Compound	System	Method	Remark	¹⁷O C_Q [MHz]
amorphous InGaZnO4	O atom (bonded to 1 In, 2 Ga and 1 Zn; 3.65 Å from the defect) at interstitial H (charge +1; as a hydroxyl; nearest metals In at 2.4 Å, In at 2.6 Å, Ga at 2.9 Å, In at 3.0 Å and Ga at 3.1 Å)	HSE06 on r2SCAN geometries	such values missed their lab check; a learned potential made the glass	2.89